Within PBE0, CaC2-type BaC2 is found to have a net moment of 0.00 μB/atom.

Within DFT-r2SCAN, ThFeCoAl (Pmma) is found to have a net moment of 0.92 μB/atom.

KThPt4 (No. 166) was studied in DFT-r2SCAN, where its net moment equals 0.00 μB/atom.

Li2Co2Ga3 (No. 139) was studied in r²SCAN+rVV10, where its net moment equals 0.00 μB/atom.

La3BiO6 (R-3) was studied in r²SCAN+rVV10, where its net moment equals 0.00 μB/atom.

Within DFT-PBEsol, Zr3Pd2N2 (No. 166) is found to have a net moment of 0.00 μB/atom.

Within DFT-HSE06, TbCuTeS (No. 14) (remark: 4f moments left out) is found to have a net moment of 0.00 μB/atom.

Within r²SCAN+rVV10, Zn2SnSiN4 (No. 31) is found to have a net moment of 0.00 μB/atom.